Relaxed structures from a DFT study of interstitial Na at the Te core of the Frank partial of interstitial type in CdTe (F-43m)

They can include metastable forms and reference structures, such as a clean host or a free molecule. Learned potentials proposed many of the starting structures, and made any amorphous part.

The defect in the dipole's cell (Cd312NaTe312, charge -3), relaxed in r2SCAN:
625
Lattice="24.1519 -24.6526 0.0031 23.9229 24.6526 -0.1369 0 0 18.5481" pbc="T T T"
Cd 41.659 2.273 -0.112
Te 33.54 3.325 -0.064
Cd 35.85 5.043 -0.064
Te 28.037 7.087 -0.079
Cd 22.583 8.008 -0.064
Cd 30.709 8.107 -0.11
Te 22.666 10.865 -0.087
Cd 17.413 12.199 -0.063
Te 27.924 -15.614 -0.021
Cd 30.62 -14.768 0.008
Te 30.623 -11.949 -0.004
Te 22.632 -11.832 -0.02
Cd 33.391 -11.333 0.02
Cd 25.301 -10.852 -0.019
Te 33.351 -8.483 -0.003
Cd 12.056 -8.22 -0.011
Te 25.333 -8.015 -0.015
Cd 36.133 -7.947 -0.006
Cd 19.931 -7.171 -0.016
Cd 28.037 -7.108 -0.013
Te 12.247 -5.403 0.002
Te 36.078 -5.075 0.03
Te 19.958 -4.318 -0.013
Te 28.096 -4.26 -0.009
Cd 14.578 -3.589 0.043
Cd 30.839 -3.426 -0.007
Cd 22.629 -3.316 -0.014
Te 22.634 -0.46 -0.032
Te 30.857 -0.541 0.021
Cd 33.582 0.36 -0.008
Cd 25.347 0.456 -0.016
Te 25.305 3.311 -0.03
Cd 28.029 4.225 -0.043
Cd 19.749 4.251 -0.007
Te 19.863 7.143 -0.042
Te 11.845 8.656 0.046
Cd 14.698 8.791 0.001
Te 14.637 11.664 -0.025
Cd 16.945 0.33 0.061
Te 17.025 3.347 0.058
Cd 11.821 5.911 0.293
Cd 37.738 1.981 1.078
Te 7.976 1.509 1.902
Cd 40.477 -1.369 2.012
Te 43.101 -2.34 2.104
Cd 7.987 -1.287 2.145
Cd 5.318 2.393 2.143
Cd 45.512 2.391 2.123
Cd 39.96 5.751 2.148
Cd 24.101 23.233 2.131
Te 40.228 -5.81 2.186
Cd 42.975 -5.147 2.165
Te 16.031 -4.748 2.211
Te 10.694 -2.03 2.182
Te 40.353 1.415 2.198
Te 12.93 4.252 2.182
Te 37.4 4.516 2.235
Te 32.091 7.187 2.209
Cd 26.656 8.004 2.239
Cd 34.55 8.666 2.154
Te 26.708 10.857 2.213
Te 34.678 11.511 2.172
Cd 21.375 11.875 2.236
Cd 29.372 11.87 2.194
Te 21.401 14.713 2.203
Te 29.41 14.72 2.175
Cd 24.09 15.605 2.188
Cd 31.998 15.898 2.173
Cd 16.068 16.025 2.225
Te 24.086 18.438 2.157
Cd 26.738 19.417 2.156
Te 24.222 -23.25 2.264
Te 21.393 -19.448 2.289
Cd 24.015 -18.424 2.286
Te 16.01 -16.084 2.305
Te 31.926 -15.777 2.305
Te 23.96 -15.6 2.293
Cd 18.604 -14.918 2.293
Cd 26.619 -14.637 2.295
Te 18.65 -12.087 2.296
Cd 13.288 -11.799 2.315
Te 26.626 -11.809 2.303
Cd 21.257 -10.932 2.297
Cd 29.328 -10.932 2.31
Te 37.416 -9.057 2.306
Te 13.431 -8.968 2.329
Te 21.301 -8.088 2.305
Te 29.355 -8.098 2.309
Cd 15.948 -7.59 2.254
Cd 32.107 -7.353 2.309
Cd 23.97 -7.083 2.304
Te 8.117 -5.939 2.283
Cd 10.727 -4.824 2.291
Te 32.138 -4.49 2.313
Te 24.015 -4.236 2.305
Cd 18.551 -3.393 2.306
Cd 26.723 -3.318 2.309
Te 2.81 -2.402 2.285
Te 18.572 -0.517 2.268
Te 26.745 -0.464 2.308
Cd 13.166 -0.292 2.296
Cd 29.472 0.431 2.336
Cd 21.245 0.475 2.28
Te 21.163 3.337 2.314
Te 29.435 3.299 2.278
Cd 23.896 4.221 2.293
Cd 32.132 4.282 2.251
Cd 15.708 4.646 2.307
Te 5.057 5.208 2.257
Cd 7.727 6.059 2.282
Te 23.952 7.077 2.259
Te 15.866 7.563 2.307
Cd 18.613 8.244 2.282
Te 18.648 11.102 2.259
Cd 13.332 12.732 2.299
Te 34.676 -12.367 2.352
Cd 34.926 -3.823 2.365
Te 34.876 -0.893 2.353
Cd 10.542 9.452 2.451
Cd 37.031 0.016 4.019
Te 11.893 1.423 4.231
Te 39.032 -2.048 4.337
Cd 9.238 2.238 4.303
Cd 44.37 -1.418 4.434
Te 44.297 1.39 4.448
Te 22.846 22.241 4.449
Cd 25.534 -22.239 4.543
Cd 38.897 -4.836 4.503
Te 6.791 -2.231 4.55
Te 14.787 -1.205 4.481
Te 4.023 1.439 4.478
Cd 41.644 2.274 4.549
Te 41.394 5.072 4.476
Cd 11.793 5.351 4.487
Te 35.956 7.906 4.474
Cd 30.71 8.105 4.529
Cd 38.487 9.249 4.489
Te 30.749 10.979 4.513
Cd 25.362 11.794 4.533
Cd 33.287 12.302 4.496
Te 25.41 14.641 4.506
Te 17.355 14.99 4.545
Cd 28.069 15.644 4.495
Cd 20.096 15.7 4.521
Te 20.112 18.522 4.484
Te 28.077 18.483 4.469
Cd 22.793 19.412 4.479
Te 25.312 -19.416 4.59
Cd 20.08 -18.527 4.614
Cd 27.957 -18.453 4.59
Te 20.005 -15.716 4.617
Te 27.923 -15.63 4.602
Cd 30.613 -14.774 4.597
Cd 22.633 -14.657 4.613
Te 14.693 -12.564 4.63
Te 30.622 -11.954 4.621
Te 22.624 -11.827 4.621
Cd 17.245 -11.262 4.608
Cd 25.295 -10.85 4.621
Te 9.493 -9.514 4.627
Te 33.348 -8.467 4.633
Te 17.336 -8.419 4.589
Te 25.328 -8.012 4.626
Cd 36.134 -7.949 4.629
Cd 19.915 -7.176 4.619
Cd 28.033 -7.107 4.628
Cd 6.763 -5.054 4.591
Te 19.955 -4.318 4.617
Te 28.091 -4.259 4.631
Cd 14.709 -4.007 4.586
Cd 30.835 -3.428 4.631
Cd 22.626 -3.309 4.619
Cd 4.115 -1.379 4.575
Te 22.633 -0.453 4.612
Cd 17.145 0.355 4.586
Cd 33.576 0.36 4.634
Cd 25.347 0.455 4.626
Te 16.955 3.344 4.62
Te 25.31 3.311 4.611
Te 33.539 3.326 4.574
Cd 19.694 4.241 4.622
Cd 28.032 4.225 4.597
Te 8.989 5.05 4.57
Cd 35.846 5.051 4.575
Te 19.862 7.133 4.599
Te 28.038 7.086 4.558
Cd 22.582 8.004 4.581
Cd 14.627 8.721 4.621
Te 22.671 10.863 4.553
Te 14.58 11.592 4.617
Cd 17.357 12.152 4.575
Cd 33.383 -11.307 4.656
Cd 12.038 -8.184 4.653
Te 12.149 -5.364 4.672
Te 36.079 -5.076 4.669
Te 30.851 -0.542 4.662
Te 11.832 8.239 4.677
Cd 10.899 -1.156 4.785
Cd 37.72 1.988 5.67
Te 43.086 -2.343 6.749
Cd 40.462 -1.372 6.656
Na 13.202 0.032 6.674
Te 7.898 1.486 6.708
Cd 45.571 2.387 6.745
Cd 24.135 23.241 6.747
Te 40.221 -5.812 6.821
Cd 42.967 -5.15 6.804
Te 40.317 1.411 6.842
Cd 5.259 2.407 6.819
Cd 39.95 5.756 6.788
Te 32.09 7.186 6.85
Cd 34.549 8.665 6.798
Te 34.679 11.509 6.816
Cd 29.379 11.885 6.83
Te 21.397 14.697 6.836
Te 29.426 14.738 6.813
Cd 24.086 15.599 6.822
Cd 32.01 15.94 6.799
Te 24.103 18.434 6.793
Cd 26.756 19.422 6.787
Te 24.289 -23.24 6.872
Te 21.409 -19.452 6.923
Cd 24.031 -18.429 6.908
Te 16.004 -16.079 6.949
Te 31.915 -15.753 6.905
Te 23.97 -15.604 6.925
Cd 18.595 -14.904 6.931
Cd 26.633 -14.645 6.924
Te 34.681 -12.403 6.945
Te 18.637 -12.071 6.937
Cd 13.29 -11.806 6.949
Te 26.627 -11.815 6.935
Cd 21.249 -10.927 6.939
Cd 29.33 -10.941 6.938
Te 37.412 -9.062 6.942
Te 21.288 -8.082 6.943
Te 29.356 -8.104 6.943
Cd 15.975 -7.646 6.941
Cd 23.959 -7.078 6.941
Te 8.134 -5.888 6.918
Te 16.092 -4.805 6.92
Te 24.002 -4.23 6.946
Cd 18.585 -3.376 6.939
Cd 26.713 -3.318 6.948
Te 2.85 -2.393 6.889
Te 18.57 -0.498 6.938
Cd 21.25 0.478 6.935
Te 21.149 3.341 6.937
Te 29.435 3.298 6.918
Cd 23.886 4.222 6.923
Cd 32.132 4.281 6.89
Te 37.395 4.508 6.87
Te 5.081 5.225 6.9
Cd 7.76 6.092 6.878
Te 23.959 7.078 6.898
Te 15.808 7.468 6.939
Cd 26.662 8.01 6.876
Cd 18.562 8.199 6.911
Cd 10.546 9.403 6.933
Te 26.716 10.864 6.851
Te 18.624 11.064 6.89
Cd 21.352 11.855 6.866
Cd 13.329 12.729 6.938
Cd 16.063 16.023 6.86
Te 13.436 -8.975 6.967
Cd 32.106 -7.348 6.951
Cd 10.691 -4.628 6.98
Te 32.14 -4.485 6.951
Cd 34.929 -3.814 7.002
Cd 7.992 -1.313 6.952
Te 34.89 -0.882 6.988
Te 26.737 -0.463 6.954
Cd 29.464 0.43 6.975
Cd 15.8 4.509 6.995
Te 12.884 4.541 7.151
Te 10.699 -1.869 7.415
Te 12.179 2.178 8.424
Cd 37.027 0.026 8.685
Cd 9.415 2.499 8.856
Te 39.019 -2.053 8.979
Te 14.766 -1.084 9.013
Cd 38.893 -4.842 9.142
Cd 44.392 -1.42 9.06
Te 44.312 1.389 9.054
Te 41.403 5.072 9.104
Te 35.959 7.903 9.114
Cd 38.483 9.261 9.134
Cd 33.285 12.319 9.131
Te 25.409 14.64 9.142
Cd 28.069 15.637 9.133
Te 20.127 18.534 9.116
Te 28.074 18.476 9.11
Cd 22.808 19.423 9.108
Te 22.873 22.251 9.067
Cd 25.518 -22.232 9.202
Te 25.313 -19.41 9.226
Cd 20.087 -18.52 9.24
Cd 27.958 -18.447 9.218
Te 20.004 -15.709 9.248
Te 27.935 -15.626 9.239
Cd 30.633 -14.782 9.232
Cd 22.636 -14.659 9.241
Cd 14.689 -3.945 9.2
Cd 4.048 -1.376 9.233
Te 4.004 1.44 9.158
Cd 41.659 2.274 9.16
Te 25.302 3.312 9.243
Te 33.539 3.325 9.213
Cd 28.026 4.226 9.233
Cd 35.848 5.045 9.213
Te 9.043 5.258 9.225
Te 19.859 7.141 9.232
Te 28.037 7.089 9.197
Cd 22.581 8.009 9.213
Cd 30.708 8.111 9.167
Te 22.668 10.867 9.186
Te 30.75 10.987 9.15
Te 14.628 11.638 9.247
Cd 25.36 11.793 9.168
Cd 17.4 12.184 9.209
Te 17.376 15.017 9.178
Cd 20.119 15.714 9.155
Te 14.683 -12.551 9.28
Te 30.625 -11.96 9.251
Te 22.626 -11.828 9.253
Cd 17.245 -11.276 9.269
Cd 33.393 -11.342 9.258
Cd 25.296 -10.85 9.251
Te 9.492 -9.496 9.256
Te 33.349 -8.491 9.258
Te 17.348 -8.432 9.282
Cd 12.046 -8.189 9.287
Te 25.325 -8.012 9.258
Cd 36.131 -7.952 9.265
Cd 19.919 -7.169 9.266
Cd 28.03 -7.108 9.258
Te 12.177 -5.365 9.292
Cd 6.77 -5.099 9.254
Te 36.074 -5.08 9.302
Te 19.946 -4.31 9.275
Te 28.089 -4.26 9.265
Cd 30.833 -3.426 9.266
Cd 22.622 -3.308 9.269
Te 6.707 -2.277 9.257
Te 22.616 -0.451 9.275
Te 30.85 -0.541 9.298
Cd 17.193 0.39 9.297
Cd 33.576 0.359 9.268
Cd 25.335 0.455 9.273
Te 16.989 3.346 9.334
Cd 19.723 4.255 9.262
Te 11.847 8.56 9.319
Cd 14.684 8.76 9.255
Cd 11.826 5.787 9.577
Cd 37.733 1.983 10.346
Cd 40.47 -1.369 11.28
Te 8.066 1.584 11.262
Cd 42.975 -5.146 11.436
Te 43.094 -2.339 11.371
Cd 5.369 2.407 11.43
Cd 45.528 2.391 11.377
Cd 39.962 5.751 11.418
Cd 34.549 8.676 11.431
Te 34.679 11.523 11.45
Te 29.446 14.754 11.448
Cd 32.035 15.962 11.443
Te 24.101 18.439 11.429
Cd 26.754 19.422 11.427
Cd 24.116 23.235 11.398
Te 24.241 -23.248 11.5
Te 29.209 -19.435 11.544
Cd 24.03 -18.428 11.544
Te 40.228 -5.806 11.457
Cd 8.037 -1.2 11.49
Cd 13.67 -1.038 11.467
Te 40.349 1.415 11.466
Cd 32.13 4.285 11.525
Te 37.402 4.516 11.509
Cd 7.711 6.111 11.543
Te 23.953 7.08 11.534
Te 32.092 7.191 11.485
Cd 26.657 8.014 11.514
Te 26.72 10.87 11.486
Te 18.644 11.091 11.531
Cd 21.371 11.87 11.507
Cd 29.383 11.898 11.467
Te 21.405 14.71 11.476
Cd 24.095 15.606 11.461
Cd 16.073 16.029 11.496
Te 21.405 -19.448 11.554
Te 16.015 -16.084 11.579
Te 31.915 -15.732 11.566
Te 23.969 -15.603 11.557
Cd 18.604 -14.904 11.573
Cd 26.629 -14.641 11.551
Te 34.68 -12.33 11.604
Te 18.645 -12.071 11.591
Cd 13.283 -11.773 11.599
Te 26.631 -11.812 11.566
Cd 21.258 -10.928 11.574
Cd 29.334 -10.937 11.565
Te 37.421 -9.049 11.578
Te 13.419 -8.937 11.625
Te 21.295 -8.083 11.584
Te 29.357 -8.103 11.573
Cd 15.947 -7.582 11.587
Cd 32.108 -7.354 11.571
Cd 23.967 -7.082 11.581
Te 8.214 -5.859 11.556
Te 16.013 -4.73 11.59
Cd 10.788 -4.586 11.619
Te 32.138 -4.491 11.582
Te 24.007 -4.234 11.587
Cd 34.926 -3.823 11.637
Cd 18.556 -3.402 11.599
Cd 26.718 -3.32 11.586
Te 2.829 -2.395 11.557
Te 34.877 -0.893 11.624
Te 18.528 -0.517 11.647
Te 26.737 -0.465 11.593
Cd 29.465 0.43 11.614
Cd 21.222 0.472 11.601
Te 21.154 3.335 11.579
Te 29.433 3.299 11.553
Cd 23.892 4.222 11.563
Cd 15.634 4.611 11.605
Te 15.844 7.535 11.576
Cd 18.593 8.229 11.552
Cd 13.34 12.74 11.564
Te 10.86 -1.744 11.655
Te 12.847 4.252 11.661
Cd 10.53 9.496 11.652
Cd 37.032 0.018 13.291
Te 39.033 -2.044 13.611
Cd 44.365 -1.414 13.697
Te 4.001 1.444 13.727
Te 44.301 1.394 13.7
Te 41.398 5.071 13.745
Te 35.959 7.909 13.746
Te 28.096 18.485 13.738
Cd 22.798 19.417 13.744
Te 22.84 22.246 13.704
Cd 25.508 -22.238 13.797
Cd 38.9 -4.833 13.775
Te 6.818 -2.247 13.814
Cd 4.14 -1.372 13.847
Cd 41.646 2.272 13.812
Cd 9.001 2.41 13.768
Te 33.541 3.328 13.846
Cd 35.847 5.054 13.847
Cd 11.795 5.618 13.832
Te 28.037 7.089 13.831
Cd 30.709 8.113 13.802
Cd 38.491 9.252 13.76
Te 22.675 10.866 13.825
Te 30.751 10.99 13.786
Cd 25.366 11.798 13.806
Cd 17.38 12.174 13.845
Cd 33.286 12.322 13.769
Te 25.419 14.645 13.778
Te 17.368 15.008 13.817
Cd 28.08 15.645 13.766
Cd 20.109 15.71 13.792
Te 20.117 18.53 13.754
Te 25.304 -19.414 13.864
Cd 20.085 -18.531 13.876
Cd 27.942 -18.438 13.861
Te 20.015 -15.721 13.883
Te 27.92 -15.618 13.874
Cd 30.605 -14.752 13.867
Cd 22.643 -14.66 13.878
Te 14.701 -12.561 13.898
Te 30.62 -11.935 13.892
Te 22.635 -11.83 13.889
Cd 33.38 -11.287 13.914
Cd 17.241 -11.232 13.904
Cd 25.306 -10.854 13.889
Te 9.494 -9.49 13.904
Te 17.324 -8.386 13.924
Te 33.351 -8.45 13.901
Cd 12.022 -8.124 13.94
Te 25.337 -8.017 13.894
Cd 36.139 -7.941 13.9
Cd 19.917 -7.176 13.905
Cd 28.043 -7.113 13.897
Cd 6.79 -5.075 13.857
Te 36.082 -5.069 13.941
Te 19.943 -4.318 13.917
Te 28.097 -4.264 13.901
Cd 30.84 -3.431 13.903
Cd 22.619 -3.313 13.905
Te 22.61 -0.456 13.92
Te 30.856 -0.544 13.932
Cd 33.58 0.362 13.906
Cd 25.33 0.453 13.909
Te 25.306 3.309 13.88
Te 16.969 3.367 13.899
Cd 28.029 4.226 13.87
Cd 19.72 4.251 13.894
Te 8.984 5.212 13.882
Te 19.857 7.14 13.874
Cd 22.581 8.008 13.855
Cd 14.651 8.762 13.875
Te 14.603 11.63 13.888
Te 12.122 -5.292 13.996
Cd 14.675 -3.926 13.957
Cd 17.085 0.412 13.953
Te 11.826 8.44 13.953
Te 14.563 -1.071 14.055
Te 11.737 1.811 14.205
Cd 11.49 -1.037 14.293
Cd 37.725 1.989 14.941
Cd 40.466 -1.369 15.928
Te 43.092 -2.334 16.02
Te 7.688 1.412 16.016
Cd 45.549 2.385 16.01
Cd 26.752 19.418 16.048
Cd 24.116 23.246 16.006
Te 24.267 -23.237 16.131
Te 40.227 -5.8 16.094
Cd 42.973 -5.141 16.075
Te 2.826 -2.398 16.128
Te 40.324 1.414 16.111
Cd 5.084 2.442 16.123
Te 37.397 4.508 16.141
Cd 39.953 5.752 16.057
Te 32.091 7.189 16.119
Cd 26.66 8.009 16.149
Cd 34.55 8.67 16.068
Te 26.718 10.864 16.124
Te 34.681 11.515 16.082
Cd 21.36 11.86 16.14
Cd 29.381 11.889 16.105
Te 21.399 14.701 16.109
Te 29.433 14.743 16.088
Cd 24.088 15.601 16.092
Cd 16.074 16.036 16.133
Cd 32.016 15.955 16.084
Te 24.098 18.435 16.06
Te 21.399 -19.454 16.194
Te 29.2 -19.4 16.194
Cd 24.017 -18.425 16.179
Te 16.009 -16.084 16.217
Te 31.888 -15.698 16.206
Te 23.971 -15.601 16.198
Cd 18.602 -14.916 16.197
Cd 26.633 -14.64 16.201
Te 34.679 -12.327 16.227
Te 18.652 -12.085 16.203
Cd 13.293 -11.798 16.21
Te 26.633 -11.811 16.211
Cd 21.261 -10.934 16.209
Cd 29.335 -10.938 16.22
Te 13.451 -8.964 16.215
Te 37.421 -9.042 16.215
Te 21.305 -8.091 16.214
Te 29.362 -8.102 16.22
Cd 32.111 -7.348 16.229
Cd 23.973 -7.086 16.212
Te 8.157 -5.871 16.199
Te 32.145 -4.484 16.225
Te 24.015 -4.239 16.216
Cd 18.547 -3.383 16.229
Cd 26.723 -3.321 16.219
Cd 8.049 -1.402 16.211
Te 26.748 -0.467 16.22
Cd 29.473 0.431 16.245
Cd 21.174 0.462 16.229
Te 21.151 3.33 16.21
Te 29.436 3.299 16.189
Cd 23.889 4.215 16.197
Cd 32.133 4.284 16.161
Cd 7.709 6.158 16.188
Te 23.957 7.074 16.169
Te 15.8 7.508 16.213
Cd 18.574 8.213 16.191
Cd 10.504 9.496 16.231
Te 18.63 11.075 16.164
Cd 13.339 12.75 16.211
Cd 15.943 -7.528 16.255
Te 15.998 -4.679 16.321
Cd 10.697 -4.549 16.349
Cd 34.933 -3.81 16.276
Te 34.897 -0.879 16.261
Te 18.477 -0.503 16.276
Cd 15.908 4.551 16.287
Te 12.981 4.749 16.421
Te 10.728 -1.776 16.797
Te 12.005 2.163 16.935
Cd 37.033 0.026 17.962
Cd 9.207 2.519 18.059
Te 39.028 -2.049 18.255
Cd 44.391 -1.417 18.336
Te 44.314 1.393 18.335
Te 22.873 22.256 18.337
Cd 38.898 -4.838 18.418
Te 14.367 -0.774 18.367
Te 41.398 5.07 18.379
Te 35.959 7.901 18.383
Cd 38.485 9.255 18.4
Te 30.75 10.981 18.423
Cd 25.357 11.786 18.44
Cd 33.285 12.311 18.401
Te 25.395 14.631 18.415
Cd 28.054 15.621 18.402
Cd 20.124 15.722 18.428
Te 20.127 18.542 18.389
Te 28.036 18.455 18.38
Cd 22.809 19.427 18.378
Cd 25.43 -22.223 18.491
Te 25.284 -19.401 18.507
Cd 20.083 -18.527 18.515
Cd 27.925 -18.432 18.515
Te 20.007 -15.718 18.518
Cd 22.636 -14.663 18.517
Te 14.684 -12.558 18.538
Cd 17.247 -11.286 18.522
Te 9.49 -9.506 18.534
Te 17.365 -8.445 18.517
Cd 6.729 -5.129 18.511
Te 6.626 -2.318 18.471
Cd 3.99 -1.388 18.485
Te 3.9 1.427 18.453
Te 9.07 5.266 18.481
Te 17.381 15.03 18.453
